Computed values

Crystal, Space group, System, Functional, Remark, Result
Heusler NbCo2Al, Fm-3m, -1% uniaxial strain along [001], PET-OMat-S (machine-learned potential), -, volume 13.2 A^3/atom
Ge1 Pd1 Pt1 Si1, "Pm, #6", -, DFT-PBEsol, -, average DOS within approximately ±0.2 eV of the Fermi level 0.254 states/eV per atom
Li1 O3 Ru1, "P2_1/c, #14", -, DFT-HSE06, doubtful, net magnetic moment μ 0.20 μB per atom
Pt1 Ta2 Te6, "C2/m, #12", pressure: 0.5 GPa, vdW-DF, -, average DOS within approximately ±0.2 eV of the Fermi level 0.456 states/eV per atom